Calculated properties

When (H₃O)Cs₂(HSO₄)(SO₄)·H₂O (P1, no. 1) is calculated with r²SCAN, the volume is 17.5 Å³ per atom.

When TiAl₂Ge (titanium aluminum germanide) (I4/mmm, no. 139) is calculated with r²SCAN, the energy of formation is -0.38 eV per atom.

We ran r²SCAN on LaNiAl2 (Pmma) and found that its volume is 19.6 Å³ per atom.

When Mg2SnSiP4 (Pm) is calculated with r2SCANh, the calculated band gap is 1.29 eV.